First-principles data

We ran DFT (LDA) on Cr12Sn3Si in Fm-3 (remark: doubtful: it includes the strain energy of another functional's geometry) and found that its formation enthalpy is 0.09 eV per atom.

We ran DFT-PBEsol on Mo3Ru5 in P-6m2 and found that its formation enthalpy is 0.06 eV per atom.

We ran DFT-r2SCAN on VNiGe in P21/m and found that its formation enthalpy is -0.29 eV per atom.

When Y4Al2O in I4/mmm is calculated with DFT-r2SCAN, the formation enthalpy is -1.15 eV per atom.

We ran vdW-DF-C09 on ZnSnPSb in Cc (remark: doubtful: it includes the strain energy of another functional's geometry) and found that its formation enthalpy is -0.01 eV per atom.

We ran DFT-r2SCAN on Ag2In2Te3Se in C2 and found that its formation enthalpy is -0.41 eV per atom.

We ran DFT-r2SCAN on NbSn in Cmcm and found that its formation enthalpy is -0.10 eV per atom.

We ran DFT (LDA) on Mo2AlC in R3m (remark: doubtful: it includes the strain energy of another functional's geometry) and found that its formation enthalpy is -0.18 eV per atom.

When GaGe2Sb in I-42d is calculated with DFT-r2SCAN, the formation enthalpy is -0.01 eV per atom.

When HfZr3Cr2Mn6 in R3m is calculated with DFT-r2SCAN (remark: doubtful: it includes the strain energy of another functional's geometry), the formation enthalpy is -0.07 eV per atom.

When InGa3Al2N6 in Pmm2 is calculated with DFT-HSE06 (remark: doubtful: it includes the strain energy of another functional's geometry), the formation enthalpy is -0.72 eV per atom.

We ran AM05 on Y3IrCuNiAl3 in P-6 and found that its formation enthalpy is -0.61 eV per atom.